First-principles data

Ga4Lu3InO12 (space group R3)
functional: SevenNet-l3i5 (machine-learned potential)
mean atomic volume: 12 Å³ per atom

AuBr (space group Fddd), Te-for-Br substitution, 1-in-16 doping, with +2% equibiaxial strain parallel to (110)
functional: PBE
substitution energy: 0.9 eV

As₂B₆N₃P (space group P31m), (101̄0) surface plane, 4.5 Å thick layer
functional: PBEsol
work function Φ: 5.3 eV

CHfOTi (space group R3m)
functional: PBEsol
electronic density of states near the Fermi level (within about 0.4 eV): 0.359 states/eV per atom

Hf, (10-10) film, around 11 angstroms thick, outermost hafnium swapped out for titanium
functional: PBEsol
mean nearest-neighbour (NN) spacing: 2.985 Å
vertical distance between the top and bottom atoms: 8.543 Å
distance from a substituted site to the nearest host atom in the film: 2.909 Å

Bi₃Lu₃NiPt₂ (space group Imm2), (010) surface plane, 6.9 Å thick layer
functional: PBEsol
γ_surf: 1.2 J/m2

6H-SZn (space group P6₃mc), (101̄0) surface plane, 4.4 Å thick layer
functional: PBE
mean nearest-neighbour (NN) spacing: 2.201 Å
film thickness t from the outermost nuclear positions: 3.990 Å
shortest interatomic distance d_min: 2.086 Å

WMoSTe3 (space group P3m1), Ta substituting for Mo, 1 in 4
functional: rev-vdW-DF2
unit-cell edge length a: 3.466 Å
c-axis lattice parameter: 13.55 Å
mean dopant-site bond length (CN = 6): 2.628 Å
lattice volume change on a per-atom basis: 0.941 %